Computed values

Cr2Ir (#63)
functional: DFT-PBEsol
lowest optical phonon at the zone centre (negative if imaginary): 104.8 cm⁻¹

BSiAsN4 (#146)
functional: PET-OMat-S (machine-learned potential)
lowest optical phonon at the zone centre (negative if imaginary): 154.4 cm⁻¹

Li2Ga (#63)
functional: SevenNet-0 (machine-learned potential)
lowest optical phonon at the zone centre (negative if imaginary): 16.17 cm⁻¹

KCO3 (#167)
functional: DFT-HSE06
lowest optical phonon at the zone centre (negative if imaginary): 64.43 cm⁻¹

Cu3BiSe4 (#12)
functional: DFT-r2SCAN
lowest optical phonon at the zone centre (negative if imaginary): 18.01 cm⁻¹

Na2PbGeSe4 (Cm), +2.25% biaxial strain in the (010) plane
functional: DFT-PBEsol
lowest optical phonon at the zone centre (negative if imaginary): 14.00 cm⁻¹

BaO4Br2 (#68)
functional: rVV10
lowest optical phonon at the zone centre (negative if imaginary): 48.83 cm⁻¹

Al4BP5 (#160)
functional: DFT-PBEsol
lowest optical phonon at the zone centre (negative if imaginary): 70.16 cm⁻¹

Cs2KZrOBr5 (I4mm)
functional: SevenNet-l3i5 (machine-learned potential)
lowest optical phonon at the zone centre (negative if imaginary): -29.43 cm⁻¹

AuPdIn (#12)
functional: DFT-PBEsol
lowest optical phonon at the zone centre (negative if imaginary): 54.55 cm⁻¹
electron-phonon coupling constant λ: 0.464
electrons' mean free path at 300 K: 8.459 nm

Mg2Sc2Pd (#139)
functional: HISS
lowest optical phonon at the zone centre (negative if imaginary): 85.42 cm⁻¹

In4AlPAs4 (#44), ε_[100] = +3%, uniaxial
functional: PET-OMAD-S (machine-learned potential)
lowest optical phonon at the zone centre (negative if imaginary): 44.21 cm⁻¹

PdNi2Ga (#123), under biaxial strain of -0.8% in the (110) plane
functional: DFT-r2SCAN
lowest optical phonon at the zone centre (negative if imaginary): 129.4 cm⁻¹

Na2ZnSiS2Se2 (#42)
functional: DFT-PBEsol
lowest optical phonon at the zone centre (negative if imaginary): 60.57 cm⁻¹

LiBa2AgP2 (#187)
functional: PET-MAD-S 1.6 (machine-learned potential)
lowest optical phonon at the zone centre (negative if imaginary): 68.52 cm⁻¹

CaZnOSe (P63mc), on the lattice of CaZnOS
functional: DFT-HSE06
lowest optical phonon at the zone centre (negative if imaginary): 64.85 cm⁻¹

fluorite-type PtAl2 (Fm-3m)
functional: DFT-HSE06
lowest optical phonon at the zone centre (negative if imaginary): 235.1 cm⁻¹

AgGaSn2 (#123)
functional: HSEsol
lowest optical phonon at the zone centre (negative if imaginary): 36.87 cm⁻¹

HfNbPtS6 (#156)
functional: r²SCAN+rVV10
lowest optical phonon at the zone centre (negative if imaginary): 23.06 cm⁻¹

Na2PbI4 (Cmmm)
functional: DFT-PBEsol
lowest optical phonon at the zone centre (negative if imaginary): 30.14 cm⁻¹
mean electronic relative permittivity: 4.425
long-wavelength refractive index (mean over directions): 2.103

Hg4Se3Te (#160), under biaxial strain of +2.4% in the (11-20) plane
functional: SG4
lowest optical phonon at the zone centre (negative if imaginary): 18.56 cm⁻¹

PtAl4Ge (#123)
functional: PET-OMat-S (machine-learned potential)
lowest optical phonon at the zone centre (negative if imaginary): 92.84 cm⁻¹

Mg2InHf3Ir6 (Immm)
functional: DFT-PBEsol
lowest optical phonon at the zone centre (negative if imaginary): 87.78 cm⁻¹

Mg2ZnN2 (#139), ε_[100] = -2%, uniaxial
functional: DFT-PBEsol
lowest optical phonon at the zone centre (negative if imaginary): 158.6 cm⁻¹
mean lattice thermal conductivity at 300 K: 18.23 W/(m K)
lattice thermal conductivity across the c axis at 300 K: 17.60 W/(m K)
lattice thermal conductivity along the c axis at 300 K: 19.51 W/(m K)
mean lattice thermal conductivity at 300 K with a single isotope of each element: 19.55 W/(m K)